Compound; Symmetry; System; Theory; Result
CsRh28Te4; P4/mmm, tetragonal; -; DFT-r2SCAN; magnetization M 0.00 μB per atom
kesterite Ag2S4SiZn; -; -; DFT-r2SCAN; magnetization M 0.00 μB per atom
ordered Mg0.75Cd0.25Se; Pmn21, orthorhombic; (010)-oriented surface, atoms: as cut, against: water; band alignment (HSE06, as a correction to r2SCAN+rVV10); "height of the HSE06 conduction band edge above the water reduction level at pH 7 1.48 eV; band-edge overpotential for oxygen evolution χ(O₂) at pH 7 (HSE06) 0.56 eV; lesser of the available HER and OER overpotentials in neutral water at the HSE06 level 0.56 eV"
AlPt5Y; P4/mmm, tetragonal; -; DFT-r2SCAN; bulk modulus K 183 GPa